Calculations on the point defect Fe_Zn in IGZO (R3m, no. 160) (ordered configuration, +2 charge state, 4 unpaired spins, carrier scattering excluded, defect density 1e20 cm⁻³) with r2SCAN + T-matrix and Boltzmann transport (remark: this method missed its lab check on dopants that give free carriers; the defect's scattering is probably a little low; leaves out scattering by the defect's spin or reorientation; the real, disordered material conducts heat much less well) yield an average phonon-defect scattering rate at 0.5 THz of 0.022 ns⁻¹, an average phonon-defect scattering rate at 1.5 THz of 2.8 ns⁻¹ and an average phonon-defect scattering rate at 2 THz of 30 ns⁻¹.